First-principles data

crystal; space group; case; theory; remark; energy of the lowest plasmon for the best-conducting or the mean polarisation [eV]
Zr4GeC3; P63/mmc; -; r²SCAN, for the best-conducting or the mean polarisation; above a zero of ε1 at 0.83 eV that is too damped to count; 19.53
Ca₃LaTe₄; Pm3̄m; -; r²SCAN, for the best-conducting or the mean polarisation; -; 1.15
TiVC₂; R3̄m; wavelength: 633, thickness: 10; PBEsol, for the best-conducting or the mean polarisation; above a zero of ε1 at 1.15 eV that is too damped to count; 12.07
Fe₆RhSi; P4/mmm; -; r²SCAN, for the best-conducting or the mean polarisation; above a zero of ε1 at 7.10 eV that is too damped to count; 16.76